{"compound": "SrMg2H6", "space_group": "P-31m, #162", "method": "GGA-PBEsol", "shear modulus (VRH average) [GPa]": 20.86, "polycrystalline Young's modulus (Hill) [GPa]": 52.99, "elastic constant C11 [GPa]": 76.34, "elastic constant C12 [GPa]": 26.09, "elastic constant C13 [GPa]": 22.96}
{"compound": "Ti3W3Al2", "space_group": "R32", "method": "SevenNet-l3i5 (machine-learned potential)", "shear modulus (VRH average) [GPa]": 67.73, "polycrystalline Young's modulus (Hill) [GPa]": 179.3, "elastic constant C11 [GPa]": 262.8, "elastic constant C12 [GPa]": 127.7, "elastic constant C13 [GPa]": 123.9, "elastic constant C33 [GPa]": 247.6}